amorphous-phase ZrSiO4, one H2O molecule, at one cell's bottleneck, in a ring of 4 Zr, 3 Si and 7 O atoms, centred 2.29 Å from the nearest atom of the undisturbed glass, closest contact H to O 1.90 Å, at the transition state by r²SCAN+rVV10 (remark: a learned potential made the glass; for the intact gas, which may also react with the glass) -> net molecular charge (Bader) -0.02 e, bond length (maximum over the molecule's bonds) 0.973 Å, maximum displacement magnitude among the glass matrix atoms 0.26 Å, deformation energy of the glass 0.37 eV
amorphous-phase Ta2O5, one triplet O2 molecule, at one cell's bottleneck, centred 2.19 Å from the nearest atom of the undisturbed glass, closest contact O to O 2.29 Å, at the transition state by r²SCAN+rVV10 (remark: a learned potential made the glass; bonds of the glass change; the search can miss sites where the gas takes an electron or reacts; the gas only turns or shifts at the saddle; the top is approximate, as no saddle converged) -> net molecular charge (Bader) -0.08 e, ratio of the molecule's spin magnetic moment to its gas-phase value 0.94, molecular bond length d 1.223 Å, maximum displacement magnitude among the glass matrix atoms 1.52 Å, deformation energy of the glass 1.42 eV, residual E_strain (gas removed) 0.52 eV
a-SiOₓ (x = 1.5, Si44O66 model), one HF molecule, at one cell's lowest site, centred 2.51 Å from the nearest atom of the undisturbed glass, closest contact H to O 1.59 Å, at rest by r²SCAN+rVV10 (remark: the glass is a bond-switching model) -> net molecular charge (Bader) -0.05 e, molecular bond length d 0.965 Å, maximum displacement magnitude among the glass matrix atoms 0.09 Å, deformation energy of the glass 0.08 eV
amorphous-phase MgSiO3, one H2O molecule, at one cell's lowest site, centred 2.45 Å from the nearest atom of the undisturbed glass, closest contact H to O 1.81 Å, at rest by r²SCAN+rVV10 (remark: a learned potential made the glass; bonds of the glass change; for the intact gas, which may also react with the glass) -> net molecular charge (Bader) -0.03 e, bond length (maximum over the molecule's bonds) 0.989 Å, maximum displacement magnitude among the glass matrix atoms 0.74 Å, deformation energy of the glass 0.37 eV
amorphous-phase GeO2, one H2 molecule, at one cell's bottleneck, in a ring of 7 Ge and 7 O atoms, centred 2.31 Å from the nearest atom of the undisturbed glass, closest contact H to O 2.49 Å, at the transition state by r²SCAN+rVV10 (remark: a learned potential made the glass; one of the path's saddles is unconfirmed, so the barrier may be too low) -> net molecular charge (Bader) 0.00 e, molecular bond length d 0.742 Å, maximum displacement magnitude among the glass matrix atoms 0.37 Å, deformation energy of the glass 0.08 eV
amorphous-phase As2Se3, one H2 molecule, at one cell's lowest site, centred 3.09 Å from the nearest atom of the undisturbed glass, closest contact H to As 3.01 Å, at rest by r²SCAN+rVV10 (remark: a learned potential made the glass) -> net molecular charge (Bader) -0.03 e, molecular bond length d 0.750 Å, maximum displacement magnitude among the glass matrix atoms 0.33 Å, deformation energy of the glass 0.02 eV
borosilicate glass with an atomic ratio B:Si = 4:15 (modeled as Si30B8O72), one CO2 molecule, at one cell's lowest site, centred 2.67 Å from the nearest atom of the undisturbed glass, closest contact O to B 2.75 Å, at rest by r²SCAN+rVV10 (remark: the glass is a bond-switching model; a lower site may be missing) -> net molecular charge (Bader) -0.01 e, bond length (maximum over the molecule's bonds) 1.169 Å, maximum displacement magnitude among the glass matrix atoms 0.24 Å, deformation energy of the glass 0.04 eV
amorphous Hf2Si2O5N2, one H2O molecule, at one cell's bottleneck, centred 1.18 Å from the nearest atom of the undisturbed glass, closest contact H to O 1.79 Å, at the transition state by r²SCAN+rVV10 (remark: a learned potential made the glass; bonds of the glass change; for the intact gas, which may also react with the glass; the gas reacts beyond the saddle) -> net molecular charge (Bader) 0.03 e, bond length (maximum over the molecule's bonds) 0.997 Å, maximum displacement magnitude among the glass matrix atoms 1.29 Å, deformation energy of the glass 3.54 eV